Computed values

When the B-In pair (BSi–InSi) in diamond cubic silicon [Fd$\bar{3}$m] (charge -1, spin 1/2, about C3v symmetry, nucleus: Si with 4 Si at 2.36 to 2.39 Å, 3.54 Å from the atom with the most spin, mean of 3 alike) is calculated with r2SCAN on HSE06 geometries (remark: the isotropic part lacks core polarization), the ²⁹Si isotropic hf coupling (A$_{xx}$ + A$_{yy}$ + A$_{zz}$)/3 is -34.4 MHz and the axial spin-dipolar term b of the ²⁹Si A-tensor (A∥ = a$_{iso}$ + 2b) is -6.52 MHz.